harmonic transition-state theory on rev-vdW-DF2 gives the reaction Ru(PhEt)* → Ru* + PhEt* on Ru(10-11) (PhEt: ethylbenzene) (remark: this method missed its lab check on barriers; close to its periodic image, so may depend on the cell's size; DFT didn't follow the whole path) a log10(k1/s⁻¹), forward step, T = 200 °C of 2.3, a log10(k1/s⁻¹), forward step, T = 300 °C of 3.9, a log10(k1/s⁻¹), forward step, T = 400 °C of 5.1 and a log10 of the backward rate constant in site⁻¹ s⁻¹ at 300 °C and unit coverages of 0.0.
harmonic transition-state theory on optB88-vdW//rev-vdW-DF2 predicts that CH3CCHC(CH2)O* dissociation to CH2CCHC(CH2)O* + H* at the (110) surface of molybdenum (remark: the same calculation in rev-vdW-DF2 missed its lab check on barriers) has a log10(k1/s⁻¹), forward step, T = 200 °C of 8.3, a log10(k1/s⁻¹), forward step, T = 300 °C of 9.1, a log10(k1/s⁻¹), forward step, T = 400 °C of 9.7 and a log10 of the backward rate constant in site⁻¹ s⁻¹ at 300 °C and unit coverages of 6.6.
harmonic transition-state theory on optB88-vdW//rev-vdW-DF2 gives the reaction Rh(cyclo[CH2CH2CHCHCH2CHCHCH])(Cp)* → Rh(Cp)* + cyclo[CH2CH2CHCHCH2CHCHCH]* on Rh(111) (remark: the same calculation in rev-vdW-DF2 missed its lab check on barriers; a bond is so stretched that an adsorbate may be little more than its pieces; close to its periodic image, so may depend on the cell's size; DFT didn't follow the whole path; the saddle is mainly another motion than the bond's breaking) a log10(k1/s⁻¹), forward step, T = 200 °C of 2.4, a log10(k1/s⁻¹), forward step, T = 300 °C of 4.1 and a log10(k1/s⁻¹), forward step, T = 400 °C of 5.3.
harmonic transition-state theory on RPBE//rev-vdW-DF2 gives the reaction cyclo[C(CH3)N(CH3)SiN(CH3)]* → SiN(C(CH3)(NCH3))(CH3)* on Ir(111) a log10(k1/s⁻¹), forward step, T = 200 °C of 6.9, a log10(k1/s⁻¹), forward step, T = 300 °C of 7.9, a log10(k1/s⁻¹), forward step, T = 400 °C of 8.7 and a log10 kr (s⁻¹) for the reverse reaction at 300 °C of 0.9.